Simulation summary

According to r2SCAN, La2Ru2Ga [C2/c] has a R at λ = 450 nm of 57 %, a R at λ = 550 nm of 56 %, a R at λ = 633 nm of 55 % and a R at λ = 650 nm of 55 %.

According to r2SCAN, V7Si [I4/mmm] has a shortest V–V bond length of 2.54 Å and a nearest-neighbour bond length d(V–Si) of 2.59 Å.

At the r2SCAN level, Ni3C [R-3c] shows a nearest-neighbour bond length d(Ni–C) of 1.87 Å.

According to r2SCAN with spin–orbit coupling, AgBiF4 [I41/amd] has a spin splitting of the valence band of 0.00 meV, a linear spin-splitting coefficient for holes of 0.00 eV Å, a spin-splitting energy ΔE (CB) of 0.00 meV and a coefficient α of the linear-in-k spin splitting in the conduction band of 0.00 eV Å.

At the HSE06 level, C24H16HgMn2N4S6Sb2 [P-1] shows a computed band-gap energy of 2.01 eV.

According to r2SCAN+rVV10, C14H14N4O6 [P-1] has a nearest-neighbour bond length d(H–N) of 1.03 Å, a nearest-neighbour bond length d(C–H) of 1.08 Å, a nearest-neighbour bond length d(C–O) of 1.24 Å and a shortest C–C bond length of 1.38 Å.

According to r2SCAN+rVV10, C8H20I4N4Zn [P-1] has a nearest-neighbour bond length d(N–H) of 1.02 Å, a nearest-neighbour bond length d(H–C) of 1.09 Å, a nearest-neighbour bond length d(N–Zn) of 2.14 Å, a nearest-neighbour bond length d(Zn–I) of 2.57 Å, a nearest-neighbour bond length d(H–I) of 2.79 Å and a shortest I–I bond length of 2.91 Å.

At the r2SCAN level, Gd2Mo4O15 [P-1] shows an electron effective mass of 21.00 m_0.

At the r2SCAN level, KPH4 [Cmcm] shows an electron occupation of the 3p subshell per potassium atom of 6.0, an occupied K 3p band centre relative to the VBM of -14.45 eV, an electron occupation of the 3p subshell per phosphorus atom of 4.1, an occupied P 3p band centre relative to the VBM of -2.50 eV, an electron occupation of the 1s subshell per hydrogen atom of 1.0 and an occupied H 1s band centre relative to the VBM of -6.92 eV.

At the r2SCAN level, Au2AgGe [P4/mmm] shows an electron occupation of the 4p subshell per germanium atom of 2.7 and a band center ε_4p − E_F of occupied Ge states of -4.05 eV.

At the r2SCAN+rVV10 level, C16H11Cl7CoN3 [P-1] shows a main component V_zz of the EFG tensor at Co of 5.17 ×10²¹ V/m², an EFG asymmetry (Co) of 0.14, a modulus of the cobalt nuclear quadrupole coupling e²Qq/h of 52.5 MHz and a highest nuclear quadrupole resonance frequency of cobalt of 11.2 MHz.

At the r2SCAN+rVV10 level, Hg2AuInS4 [I-42m] shows an ε′(633 nm) of 8.8 and an imaginary part of the relative permittivity at 633 nm of 4.3.